Calculations on monoclinic TiW₃Si₅ (Cm) with SevenNet-l3i5 (machine-learned potential) (remark: without LO-TO splitting) yield a highest zone-center phonon of 441 cm-1.